## CF2C(OH)CHC(CF3)OH adsorbed on Al/Cu-terminated η2-CuAl(001) (axes b < c < a)
rev-vdW-DF2 results
minimum adsorbate–surface O–Al distance: 1.94 Å
minimum adsorbate–surface C–Al distance: 2.09 Å
d_max(O-C) within the adsorbate: 1.47 Å
longest C–C bond in the adsorbed species: 1.52 Å
d_max(C-F) within the adsorbate: 1.40 Å

## EtOH adsorbed on fluorinated α-Al2O3(1-102), with 8.2 terminal F and 8.2 bridging F per nm², molecular adsorption, coverage 0.82 nm⁻²
r2SCAN+rVV10 results
remark: the surface is metastable, as it has a lower form; a bond of the surface opens
shortest O-Al bond length between adsorbate and surface: 1.83 Å
shortest O-H···F hydrogen bond length, from adsorbate H to acceptor F: 1.59 Å
largest change in C–O bond distance upon adsorption: 0.063 Å
largest change in O–H bond distance upon adsorption: 0.030 Å
largest change in C–H bond distance upon adsorption: -0.011 Å